First-principles data

| Formula | Space group | Case | Theory | Remark | Work function [eV] |
|---|---|---|---|---|---|
| RuV4W | Cmmm | (100)-oriented surface, 10.5 Å film | GGA-PBEsol | - | 4.75 |
| AuBi2Ni | P-3m1 | (10-10)-oriented surface, 3.8 Å film | GGA-PBEsol | doubtful | 4.20 |